DFT results

- Cs2NaTlF6 (No. 225): LDA calculated minimum direct band gap 3.593 eV
- TaNbAs2O10 (No. 38): HSE06 calculated minimum direct band gap 4.987 eV, isotropic shear modulus μ (Hill approximation) 38.65 GPa, Young's modulus (Voigt–Reuss–Hill average) 103.9 GPa, Poisson's ratio (Voigt–Reuss–Hill average) 0.344, longitudinal acoustic velocity (polycrystalline average) 5.880 km/s, isotropic aggregate VS 2.865 km/s